Simulation summary

Within DFT (PBE), Sn substituting for Sb (site 1 of 2) in a sheet of Bi2Sb4Se3Te6 (25% Sn) is found to have a unit-cell edge length a of 4.228 Å, a b of 22.19 Å, a z_max − z_min of the atomic positions of 7.255 Å, a ⟨d⟩ from the doped site to its 6 NNs of 3.020 Å and a change in the in-plane area per atom of -0.524 %.